FeHfF6 in Immm by r2SCAN+U => hole effective mass along c 21 mₑ, hole effective mass along [100] 45 mₑ, hole mass along the b-axis 47 mₑ
NaCo3(HPO4)2(PO4) in C2/c by r2SCAN+U => conduction-band effective mass along c 48 mₑ
Ca2TiIr3 in P63/mmc by r²SCAN => average QTAIM charge of Ca 1.32 e, average QTAIM charge of Ti 1.37 e, average QTAIM charge of Ir -1.34 e
C14H12F2MgO6 in P21/c by r2SCAN+rVV10 => distance between the nearest hydrogen and oxygen atoms 0.98 Å, distance between the nearest hydrogen and carbon atoms 1.08 Å, distance between the nearest carbon and oxygen atoms 1.25 Å, distance between the nearest carbon and fluorine atoms 1.35 Å, NN C–C separation 1.38 Å, distance between the nearest magnesium and oxygen atoms 2.04 Å
Zr5NiPb3 in P63/mcm by r²SCAN => mean Zr Bader volume 16.9 Å3, mean Ni Bader volume 19.2 Å3, mean Pb Bader volume 30.8 Å3
RbTlFeCl4 in P-1 by r2SCAN+U+rVV10 => average QTAIM charge of Rb 0.86 e, average QTAIM charge of Tl 0.78 e, average QTAIM charge of Fe 1.28 e, average QTAIM charge of Cl -0.73 e
TiTaMoRu in F-43m by r²SCAN => incompressibility 232 GPa
RaEuCuFeO5 in P4mm by HSE06 => computed VBM–CBM gap 2.62 eV
Ti3V2Si3 in P63/mcm by r²SCAN => hyperbolic window width 0.00 eV, average interband ε₂ between 800 and 2500 nm 36
Ti2TaMo2 in R-3m by r²SCAN => net magnetization 0.05 μ_B/atom
Mn2O3F in Amm2 by r2SCAN+U => μ0M 1.36 T, degree of spin polarisation at the Fermi energy 100 %
Rb5Nb2S4Cl9 in Immm by r2SCAN+rVV10 => splitting of the top two valence bands 1.03 eV
Ca2FeAsO6 in P4mm by r2SCAN+U shifted to the HSE06 gap => direct absorption onset at α = 1 μm⁻¹ 4.14 eV, computed energy difference ΔE (absorption onset minus band gap) 0.24 eV, direct absorption onset at α = 10 μm⁻¹ 4.49 eV, direct contribution to the absorption coefficient at 589 nm 0.00 per μm, theoretical maximum power conversion efficiency of a 0.5 μm thick solar cell from direct absorption 0.0 %
K4W2OCl10 in I4/mmm by r2SCAN+U+rVV10 shifted to the HSE06 gap => RI (long-wavelength limit) 2.02, ε∞ 4.09, birefringence in the long-wavelength limit 0.624, 589 nm birefringence 0.605, direct absorption onset at α = 1 μm⁻¹ 1.81 eV, computed energy difference ΔE (absorption onset minus band gap) 0.00 eV
Mg2Ni2In in C2/c by r²SCAN => mean Mg Bader volume 6.4 Å3, mean Ni Bader volume 22.2 Å3, mean In Bader volume 25.3 Å3
BaSbAsO6 in P312 by r2SCAN + SOC => SOC-induced valence-band spin splitting 19 meV, magnitude of the conduction-band spin splitting 0.00 meV